First-principles data

crystal; space group; case; experiment; method; remark; result
GaN; -; (10-10) film, about 8 Å thick, with In for the outermost Ga; -; PBE0@PBE; -; theoretical minimum direct band gap 1.932 eV
Sc2InN3; I4/mmm; (110) slab, 4.6 Å thick layer; -; PBE; -; surface energy σ 0.94 J/m2
ordered W0.5Mo0.5; Cmmm; (100) slab, 6.3 Å thick layer; -; vdW-DF-cx; -; electron work function 3.51 eV
Mg2CoRhNi4C2; I4/mmm; -; -; PBEsol; -; compression modulus 203 GPa
α-stannous sulfide; Pnma; (010) slab, 4.0 Å thick layer; -; PBE; -; "⟨d_NN⟩ 2.560 angstrom; slab thickness between the outermost nuclei 1.823 angstrom; minimum distance between any two atoms 2.560 angstrom"
β-W-type Nb3In; -; -; -; PBE; -; D(E) averaged from about 0.4 eV below to about 0.4 eV above E_F 1.356 states/eV per atom
YScInN3; P3m1; Pb atom occupying an In lattice site (Pb_In), site fraction 1/4; -; r2SCAN; -; substitution energy 2.64 eV
ordered Mg0.5Cd0.5GeAs2; I-4; -; -; LDA; -; compression modulus 64 GPa
rock-salt cadmium monosulfide; Fm-3m; neutral Li interstitial defect (Li_i), 32-atom supercell; -; BLYP; -; theoretical energy separation between the highest filled and lowest empty states 0.000 eV
AlInGaB3N3P3; P3; -; -; BLYP; -; hole eff. mass (directional harmonic avg.) 0.432 m_e
α-gallium sesquioxide; R-3c; (0001) slab, 9.0 Å thick layer; bulk Ga2O3 (α, corundum, R-3c): band gap 5.1 eV; PBE0@PBE; -; theoretical band gap E_g 5.42 eV
wurtzite indium mononitride; P6_3mc; P atom occupying a N lattice site (P_N), site fraction 1/18; -; PBE; -; "unit cell dimension a 3.614 angstrom; unit-cell parameter c 5.856 angstrom; average bond length at the dopant site (4 nearest neighbors) 2.461 angstrom; relative change in volume per atom 2.902 %"
GaAlO3; R-3; neutral Al-on-Ga antisite, 40-atom cell, from the pure elements; -; MACE-MPA-0 (machine-learned potential); -; energy of formation -2.83 eV
GaGeTe; -; neutral Ga vacancy in a sheet, 24-atom cell; -; PBEsol; -; "thickness between the outermost atoms 8.401 angstrom; mean radial shift ⟨Δr⟩ of the defect's first neighbours (negative if inward) -0.115 angstrom; largest displacement of a host atom 1.431 angstrom"
Hf2Zr3CN4; R-3m; Ta atom occupying a Zr lattice site (Ta_Zr) (site 1 of 2), 16.7% Ta doping; -; r2SCAN; -; "unit cell dimension a 3.229 angstrom; unit-cell parameter c 39.45 angstrom; average bond length at the dopant site (6 nearest neighbors) 2.224 angstrom; relative change in volume per atom -1.320 %"
AlIn2Ga3As6; P31m; -; -; HSE06@PBE; -; theoretical minimum direct band gap 0.761 eV
Cu2PBr; R3m; (11-20) slab, 5.5 Å thick layer; -; PBE; doubtful: the cells may differ in a second way, such as a distortion that only some of them made, so their differences needn't come from the stated change; surface energy σ -0.07 J/m2
dicopper sulfate; Fddd; nanosheet, 3 monolayers; -; r2SCAN+D3(BJ); -; VBM depth below vacuum 5.15 eV
R-diniobium pentoxide; -; (100) slab, 13.0 Å thick layer; -; MACE-MPA-0+D3(BJ) (machine-learned potential); -; surface energy σ 0.93 J/m2
TaWSSe3; P3m1; Nb atom occupying a W lattice site (Nb_W), 11.1% Nb doping; -; PBE; -; D(E) averaged from about 0.4 eV below to about 0.4 eV above E_F 0.403 states/eV per atom
GeSi2N4; Pm; -; -; B3LYP; -; "theoretical largest E_g near the Fermi energy 5.712 eV; theoretical energy separation between the highest filled and lowest empty states 5.712 eV"
TaV5N6; P-62m; -; -; PBEsol; -; D(E) averaged from about 0.4 eV below to about 0.4 eV above E_F 0.370 states/eV per atom
Pb5Se4Te; C2/m; -; -; HSE06; -; theoretical band gap E_g 0.78 eV
zinc-blende ZnS; -; -; longitudinal speed of sound 5.38 km/s (sphalerite, isotropic polycrystalline average), transverse speed of sound 2.56 km/s (sphalerite, mean value for mineral), Debye temperature 315 K (cubic, 300 K); PBEsol+D3(BJ); -; "polycrystalline longitudinal elastic wave velocity v_l 5.941 km/s; aggregate shear-wave velocity V_S 3.028 km/s; Debye temperature (elastic) 378.2 K"